Simulation summary

| compound | space group | method | total energy with respect to the Pmmm-ordered phase [meV per atom] |
|---|---|---|---|
| ScIn2AlN4 | Pmm2, #25 | PET-OMat-S (machine-learned potential) | -34.60 |
| ZrTaTi2Si4 | Fmmm, #69 | PET-MAD-S 1.6 (machine-learned potential) | 8.470 |
| Ca6As2Cl3Br3 | P4mm, #99 | SevenNet-0 (machine-learned potential) | -3.040 |